{"formula": "AlOsO4", "sg": "P2/c", "xc": "r²SCAN", "maximum atomic magnetic moment μ_max [μ_B]": 1.23, "magnetic polarization J [T]": 0.00, "energy advantage of parallel spin alignment over the best alternative arrangement [meV per magnetic atom]": -81.9}